First-principles data

Q: What does HSE06 give for niobium trisulphide-HP (crystal structure from r2SCAN, cell edges b, a, c in order of increasing length) (remark: without dispersion, so weakly bound layers or chains may lie too far apart)?
A: The product ρλ of resistivity and mean free path (constant mean free path, from the conductivity's mean over directions) is 67.0 ×10⁻¹⁶ Ω m².

Q: What does PBEsol give for Rb3Cu8Se6 (C2/m) (r2SCAN structure, axes b < c < a)?
A: The product ρλ of resistivity and mean free path (constant mean free path, from the conductivity's mean over directions) is 53.8 ×10⁻¹⁶ Ω m².